Simulation summary

Formula  System  Functional  Remark  log10 of the first-order rate constant in s⁻¹ for barrier crossing from the adsorbed state at 300 °C  log10 of the first-order rate constant in s⁻¹ for barrier crossing from the adsorbed state at 400 °C
hydroxylated α-cristobalite SiO$_2$(101) (single silanols, 4.9 OH/nm²)  reaction O-Si(SiCl3)Cl2* + H2O2 → O-Si(SiCl3)Cl(OOH)* + HCl (co-reactant's ligand exchange; following O-H* + Si2Cl6 → O-Si(SiCl3)Cl2* + HCl; the grafted Si is bonded to one O of the surface; SiCl3 = trichlorosilyl), slab area 1.63 nm² per cell  transition-state theory on HSE06-D3(BJ)//r2SCAN+rVV10 with a CCSD(T) cluster correction  r2SCAN+rVV10 missed its lab check on barriers  3.2  4.5